Simulation summary

Task: estimate the r²SCAN result for intermetallic Er2Hg3Ga(10-13) surface (space group P3m1).
Answer: surface formation energy 1.05 J m-2

Q: What does r²SCANh give for Sr2LaGaV2O9 (space group C2) (remark: the magnetic order is undecided)?
A: The magnetic moment is 0.13 Bohr magnetons per atom.

Task: estimate the r²SCAN with independent particles and HSE06's gap result for Hg2Mo2O7 (mercury molybdenum oxide) (space group P-1).
Answer: Abbe value 12.3, difference in optical absorption threshold between polarizations 0.31 eV, electronic contribution to the relative permittivity at the independent-particle level 5.72, photovoltaic efficiency limit for an absorber thickness of 500 nm 2.4 % and absorption coefficient at 589 nm 0.00 per μm

Q: What does r²SCAN give for PbLa2ZnS5 (space group I4/mcm)?
A: The magnetic moment is 0.00 Bohr magnetons per atom.

Q: What does AMSET without the carriers' screening of phonons (r²SCAN's bands fitted to HSE06's, with spin-orbit coupling) give for Li6BaBi2Te (lithium barium bismuth telluride) (space group R3m) (temperature: 600, bands: hse06, carriers: electrons, doping: 19)?
A: The μ_e (AMSET, 600 K) is 16 cm2/V·s, the electron mobility μ_e at 600 K along the second-highest-mobility axis (AMSET) is 21 cm2/V·s, the ratio of POP to total scattering rate for electrons in the pristine crystal at T = 600 K is 94 %, the polar optical phonon scattering rate of electrons in the pure crystal at 600 K is 201.5 per ps, the electron drift mobility μ computed using AMSET at a carrier density of 10¹⁹ cm⁻³ and 600 K is 15 cm2/V·s and the electrical conductivity σ calculated with AMSET for 10¹⁹ cm⁻³ electron doping at 600 K is 26 S/cm.

Task: estimate the r²SCAN result for Ti4Ru7As6 (titanium ruthenium arsenide) (space group Im-3m).
Answer: volumetric mass density 8.86 g cm⁻³, energy relative to competing phases 89 meV per atom, cohesive energy 5.29 eV per atom and N(E_F) 0.63 per eV per atom

Q: What does PBEsol give for the (001) surface plane of HfCuSi (hafnium copper silicide) (space group Pnma)?
A: The surface formation energy is 2.20 J m-2.

Task: estimate the r²SCAN+D4 result for TaNbO2I4 (space group P1).
Answer: bulk modulus B_0 33 GPa

Task: estimate the r²SCAN result for the (112) surface of LuHfPt2Sn2 (space group I-42d).
Answer: surface formation energy 1.52 J m-2

Q: What does r²SCAN give for Re7Ir (space group P-6m2)?
A: The formation enthalpy is -0.11 eV per atom.

Task: estimate the Boltzmann equation in PET-MAD, on a structure that the potential relaxed and DFT didn't result for YAlTeO6 (space group P312) (temperature: 300).
Answer: coherence fraction κ_C/κ_L at room temperature (MLIP, BTE) 1.44 %, fraction of the scattering of heat-carrying phonons arising from four-phonon (4ph) processes at room temperature in a Boltzmann transport calculation with a machine learning interatomic potential (MLIP) 2.8 %, phonon mean free path at 50% cumulative lattice thermal conductivity at room temperature (BTE, machine-learning potential) 47.0 nm, κ_L along a at room temperature (MLIP, BTE) 13.41 W/m-K, BTE-calculated LTC along the b axis at room temperature using a machine-learning force field (MLFF) 13.41 W/m-K and κ_L,c(300 K) from MLIP + phonon BTE 11.16 W/m-K

Q: What does G₀W₀@r²SCAN give for Rb2CuNbTe4 (space group Fddd) (start: r²SCAN)?
A: The smallest direct energy gap from single-shot GW with r²SCAN orbitals and eigenvalues is 1.79 eV and the offset of the smallest direct gap above the band gap in G0W0 starting from r2SCAN is 0.34 eV.

Q: What does r²SCAN give for Sc5Si2S3 (space group Cmmm)?
A: The magnetic moment is 0.00 Bohr magnetons per atom.

Task: estimate the Boltzmann transport at a constant relaxation time (r²SCAN's bands fitted to HSE06's, with spin-orbit coupling) result for CaZn2As2 (calcium zinc arsenide) (space group P-3m1) (temperature: 600, bands: hse06, doping: 19).
Answer: p-type Seebeck coefficient S (10¹⁹ cm⁻³, 600 K, CRTA) 303 μV K⁻¹, transport effective mass at a hole density of 10¹⁹ cm⁻³ and 600 K 0.39 m₀, complexity factor at 600 K under 10¹⁹ cm⁻³ hole doping 1.6, maximum p-type power factor at 600 K (τ = 10 fs) 13.1 μW/(cm K²), peak thermoelectric power factor (PF) for holes along the most favourable axis at 600 K with a constant relaxation time of 10 fs 13.4 μW/(cm K²) and p-type power factor anisotropy at 600 K (best-axis peak over worst-axis value at the same doping) 1.0

Q: What does r²SCAN give for Sr4PbO5 (space group I4)?
A: The average volume per atom is 17.3 Å³ per atom.

Q: What does HSE06 give for ilmenite-type CaSnO3?
A: The magnetic moment is 0.00 Bohr magnetons per atom.